Simulation summary

With DFT-r2SCAN, we obtain for Ti₃CrCo₂ in Cmmm an equilibrium crystal shape (ECS) elongation of 1.01, a Wulff shape flatness of 1.01, an average surface energy of the equilibrium crystal shape of 2.207 J/m2, a 5 nm particle formation energy of 0.019 eV per atom and an equilibrium crystal shape (ECS) sphericity Ψ of 0.94.